Simulation summary

Q: What does ωB97M-V//ωB97X-D3(BJ) give for gaseous ZrCpMe3 (name: (cyclopentadienyl)trimethylzirconium)?
A: The change in the cation's energy on relaxing from the neutral's geometry is -0.77 eV.

Q: What does ωB97M-V//ωB97X-D3(BJ) give for gaseous AlMe(OSiMe3) (name: methyl(trimethylsiloxo)aluminium)?
A: The change in the cation's energy on relaxing from the neutral's geometry (the cation is rearranged) is -1.07 eV and the change in the anion's energy on relaxing from the neutral's geometry is -0.30 eV.

Task: estimate the ωB97M-V//ωB97X-D3(BJ) result for gaseous Ni(C2Me2)(CO)3 (name: (2-butyne)tricarbonylnickel).
Answer: change in the cation's energy on relaxing from the neutral's geometry -0.51 eV

Q: What does ωB97M-V//ωB97X-D3(BJ) give for gaseous YCp3 (name: tris(cyclopentadienyl)yttrium)?
A: The change in the cation's energy on relaxing from the neutral's geometry is -0.10 eV.

Q: What does ωB97M-V//ωB97X-D3(BJ) give for gaseous Rh(C5Me5)(cod) (name: (1,5-cyclooctadiene)(pentamethylcyclopentadienyl)rhodium)?
A: The change in the cation's energy on relaxing from the neutral's geometry is -0.48 eV.

Q: What does ωB97M-V//ωB97X-D3(BJ) give for gaseous Si(OH)3(OEt) (name: ethoxytrihydroxysilane)?
A: The change in the cation's energy on relaxing from the neutral's geometry is -0.87 eV.

Task: estimate the ωB97M-V//ωB97X-D3(BJ) result for gaseous C5Me5 (name: pentamethylcyclopentadienyl radical).
Answer: change in the cation's energy on relaxing from the neutral's geometry -0.22 eV and change in the anion's energy on relaxing from the neutral's geometry -0.18 eV

Task: estimate the ωB97M-V//ωB97X-D3(BJ) result for gaseous FeCl(CO) (name: carbonylchloroiron).
Answer: change in the cation's energy on relaxing from the neutral's geometry -0.79 eV

Q: What does ωB97M-V//ωB97X-D3(BJ) give for gaseous CoMe2 (name: dimethylcobalt) (remark: spin-contaminated; not a one-electron transition, so may not be a spectrum's first strong band)?
A: The change in the cation's energy on relaxing from the neutral's geometry is -1.09 eV.

Task: estimate the ωB97M-V//ωB97X-D3(BJ) result for gaseous SiCl(OEt) (name: chloro(ethoxo)silicon).
Answer: change in the cation's energy on relaxing from the neutral's geometry -0.66 eV

Task: estimate the ωB97M-V//ωB97X-D3(BJ) result for gaseous CH2CHO (name: vinoxy radical).
Answer: change in the cation's energy on relaxing from the neutral's geometry (the cation is rearranged) -1.20 eV and change in the anion's energy on relaxing from the neutral's geometry -0.15 eV

Q: What does ωB97M-V//ωB97X-D3(BJ) give for gaseous CuCp(NCMe) (name: (acetonitrile)(cyclopentadienyl)copper)?
A: The change in the cation's energy on relaxing from the neutral's geometry is -0.09 eV.

Task: estimate the ωB97M-V//ωB97X-D3(BJ) result for gaseous NCO (name: the neutral radical of the isocyanato ligand).
Answer: change in the cation's energy on relaxing from the neutral's geometry -0.29 eV and change in the anion's energy on relaxing from the neutral's geometry -0.16 eV

Q: What does ωB97M-V//ωB97X-D3(BJ) give for gaseous HfCp2(NH2) (name: amidobis(cyclopentadienyl)hafnium)?
A: The change in the cation's energy on relaxing from the neutral's geometry is -0.07 eV.

Q: What does ωB97M-V//ωB97X-D3(BJ) give for gaseous ZrF4(NH3) (name: amminetetrafluorozirconium)?
A: The change in the cation's energy on relaxing from the neutral's geometry (the cation is in loosely held pieces) is -2.40 eV.

Task: estimate the ωB97M-V//ωB97X-D3(BJ) result for gaseous HfCl3(OSiMe3) (name: trichloro(trimethylsiloxo)hafnium).
Answer: change in the cation's energy on relaxing from the neutral's geometry -1.02 eV

Q: What does ωB97M-V//ωB97X-D3(BJ) give for gaseous MoO2Cl2(AsH3) (name: (arsine)dichlorodioxomolybdenum)?
A: The change in the cation's energy on relaxing from the neutral's geometry is -1.30 eV and the change in the anion's energy on relaxing from the neutral's geometry (the anion is in loosely held pieces) is -1.13 eV.

Q: What does ωB97M-V//ωB97X-D3(BJ) give for gaseous B(CF3)3 (name: tris(trifluoromethyl)borane) (remark: the ion is at best metastable)?
A: The change in the cation's energy on relaxing from the neutral's geometry (the cation is rearranged) is -3.15 eV.

Q: What does ωB97M-V//ωB97X-D3(BJ) give for gaseous Al2Me6 (name: trimethylaluminium dimer)?
A: The change in the cation's energy on relaxing from the neutral's geometry is -1.12 eV.

Q: What does ωB97M-V//ωB97X-D3(BJ) give for gaseous SnMe2(OMe)2 (name: dimethoxodimethyltin)?
A: The change in the cation's energy on relaxing from the neutral's geometry is -0.78 eV.

Task: estimate the ωB97M-V//ωB97X-D3(BJ) result for gaseous PF4 (name: phosphorus tetrafluoride).
Answer: change in the cation's energy on relaxing from the neutral's geometry -3.12 eV and change in the anion's energy on relaxing from the neutral's geometry -1.39 eV

Q: What does ωB97M-V//ωB97X-D3(BJ) give for gaseous PdI2 (name: palladium diiodide)?
A: The change in the cation's energy on relaxing from the neutral's geometry (the cation is rearranged) is -0.68 eV and the change in the anion's energy on relaxing from the neutral's geometry is -1.33 eV.

Task: estimate the ωB97M-V//ωB97X-D3(BJ) result for gaseous V(SiH3)3 (name: tris(silyl)vanadium).
Answer: change in the cation's energy on relaxing from the neutral's geometry (the cation is rearranged) -1.60 eV and change in the anion's energy on relaxing from the neutral's geometry -1.64 eV

Q: What does ωB97M-V//ωB97X-D3(BJ) give for gaseous Zn(CF3) (name: (trifluoromethyl)zinc)?
A: The change in the cation's energy on relaxing from the neutral's geometry is -0.32 eV and the change in the anion's energy on relaxing from the neutral's geometry is -0.22 eV.